DFT results

formula & symmetry & case & method & result \\
\hline
PtCaGe & P31m & Sn$_{\mathrm{Ge}}$, 1 of 9 replaced & PBEsol & mean density of states in a window of roughly ±0.4 eV centred on E$_{F}$ 0.448 states/eV per atom \\
Nb6RuIn & Pm-3 & neutral Ru vacancy, 32-atom cell & HSE06 & mean density of states in a window of roughly ±0.4 eV centred on E$_{F}$ 0.704 states/eV per atom \\
Mo$_{2}$TaTi$_{2}$ & R-3m & - & r2SCAN+rVV10 & mean density of states in a window of roughly ±0.4 eV centred on E$_{F}$ 1.036 states/eV per atom \\
MgSrBa$_{2}$ & P4mm & - & r2SCAN & mean density of states in a window of roughly ±0.4 eV centred on E$_{F}$ 1.290 states/eV per atom \\
In$_{4}$Cu$_{3}$Ni$_{5}$ & P3m1 & - & GAM & mean density of states in a window of roughly ±0.4 eV centred on E$_{F}$ 0.560 states/eV per atom \\
full-Heusler Ru$_{2}$MnSb & - & Sc$_{\mathrm{Mn}}$, 1 of 8 replaced & r2SCAN & mean density of states in a window of roughly ±0.4 eV centred on E$_{F}$ 0.466 states/eV per atom; spin polarization near E$_{F}$ 82.03 %; total magnetic moment per cell 28.82 μB; largest local spin magnetic moment μ$_{spin}$ 3.805 μB \\
Al$_{3}$Ti$_{6}$C$_{2}$N & P6$_{3}$22 & - & LDA & mean density of states in a window of roughly ±0.4 eV centred on E$_{F}$ 0.418 states/eV per atom \\
TaZrHfSe$_{6}$ & - & neutral Ta$_{\mathrm{Hf}}$ in a sheet, supercell size: 36 atoms & BLYP & mean density of states in a window of roughly ±0.4 eV centred on E$_{F}$ 0.377 states/eV per atom \\
FePt4Pd4 & I4/mmm & neutral C interstitial, 27-atom cell & PBEsol & mean density of states in a window of roughly ±0.4 eV centred on E$_{F}$ 1.009 states/eV per atom; spin polarization near E$_{F}$ -13.45 %; largest local spin magnetic moment μ$_{spin}$ 3.274 μB \\
Ru$_{6}$NbTa$_{2}$Ti$_{3}$ & P-3m1 & neutral Ta$_{\mathrm{Ru}}$ (next to 4 Ta and 4 Ti), supercell size: 36 atoms & HSE06 & mean density of states in a window of roughly ±0.4 eV centred on E$_{F}$ 0.427 states/eV per atom \\
WAl5 & P6322 & - & PBEsol+SOC & mean density of states in a window of roughly ±0.4 eV centred on E$_{F}$ 0.188 states/eV per atom \\
Pd$_{3}$Ge & I4/mcm & - & HSEsol & mean density of states in a window of roughly ±0.4 eV centred on E$_{F}$ 0.188 states/eV per atom \\
Al$_{2}$Ga$_{6}$N$_{5}$As$_{3}$ & P1 & - & LDA & mean density of states in a window of roughly ±0.4 eV centred on E$_{F}$ 0.060 states/eV per atom \\
Cu$_{8}$AgNiPt$_{2}$ & P2/m & neutral C$_{\mathrm{i}}$, supercell size: 24 atoms & PBEsol & mean density of states in a window of roughly ±0.4 eV centred on E$_{F}$ 0.340 states/eV per atom \\
TiSnS4 & P21/c & - & PBEsol & mean density of states in a window of roughly ±0.4 eV centred on E$_{F}$ 0.416 states/eV per atom; Voigt–Reuss–Hill shear modulus 37.29 GPa; aggregate Young's modulus Y (VRH) 98.65 GPa; Poisson's ratio (Hill) 0.323; longitudinal acoustic velocity (polycrystalline average) 5.750 km/s; polycrystalline shear wave velocity 2.941 km/s \\
PtTe & R-3m & Sn substituting for Pt, 12.5% Sn & r2SCAN+D3(BJ) & mean density of states in a window of roughly ±0.4 eV centred on E$_{F}$ 0.482 states/eV per atom \\
Ga$_{3}$NiRh$_{2}$Hf$_{3}$ & P31m & - & rev-vdW-DF2 & mean density of states in a window of roughly ±0.4 eV centred on E$_{F}$ 0.493 states/eV per atom \\
Zn$_{7}$Ru$_{9}$Sb$_{8}$ & Fm-3m & In$_{\mathrm{Zn}}$ (8-fold site), 1 of 7 replaced & PBEsol & mean density of states in a window of roughly ±0.4 eV centred on E$_{F}$ 0.490 states/eV per atom \\
NiCo2Se4 & I41/amd & P substituting for Se, 1 in 16 & PBEsol & mean density of states in a window of roughly ±0.4 eV centred on E$_{F}$ 0.538 states/eV per atom \\
InZr$_{4}$N$_{3}$ & P6$_{3}$/mmc & neutral In$_{\mathrm{i}}$, supercell size: 48 atoms & PBEsol & mean density of states in a window of roughly ±0.4 eV centred on E$_{F}$ 0.325 states/eV per atom \\
Pd$_{9}$Co$_{19}$Fe$_{2}$ & P31m & pair in the close arrangement & PBEsol & mean density of states in a window of roughly ±0.4 eV centred on E$_{F}$ 0.982 states/eV per atom; spin polarization near E$_{F}$ -59.27 %; total magnetic moment per cell 40.65 μB; largest local spin magnetic moment μ$_{spin}$ 2.893 μB; defect–defect interaction energy (negative if attractive) 0.083 eV \\
VPd14Ga & P4/mmm & neutral Pd vacancy (site 3 of 5), 32-atom cell & r2SCAN & mean density of states in a window of roughly ±0.4 eV centred on E$_{F}$ 1.106 states/eV per atom; spin polarization near E$_{F}$ 21.90 %; total magnetic moment per cell 1.575 μB; largest local spin magnetic moment μ$_{spin}$ 1.740 μB \\
HfZrRuRh & F-43m & neutral Hf vacancy, 32-atom cell & HSE06 & mean density of states in a window of roughly ±0.4 eV centred on E$_{F}$ 0.538 states/eV per atom \\
AlIn$_{4}$N$_{2}$As$_{3}$ & P1 & - & r2SCAN & mean density of states in a window of roughly ±0.4 eV centred on E$_{F}$ 0.105 states/eV per atom \\